We ran LAK on r²SCAN geometries on a Zn atom (bonded to 4 O; 3.11 Å from the defect) at an O vacancy (charge 0; the missing O was bonded to 3 In; nearest metals In at 1.6 Å, In at 2.0 Å, In at 2.4 Å, Zn at 3.1 Å and In at 3.5 Å) in non-crystalline In-Zn oxide of metal composition In:Zn = 2:1 (remark: such values missed their lab check; a learned potential made the glass; the sign means little, as η is near 1) and found that its ⁶⁷Zn C_Q is 17.4 MHz.